Simulation summary

Task: estimate the r2SCAN result for a Ga atom (bonded to 5 O; 3.60 Å from the defect) at an O vacancy (charge 0; the missing O was bonded to 2 In, 1 Ga and 1 Zn; nearest metals In at 2.1 Å, Zn at 2.2 Å, In at 2.3 Å, Ga at 2.4 Å and Zn at 3.3 Å) in InGaZnO₄ in the amorphous state (remark: not checked against measurements; a learned potential made the glass; with the core hole its sign may differ).
Answer: Ga 1s binding energy shift without final-state effects, relative to the Ga average in the defect-free film -0.33 eV and Ga 1s binding energy shift without final-state effects, relative to the same atom in the absence of the defect -0.01 eV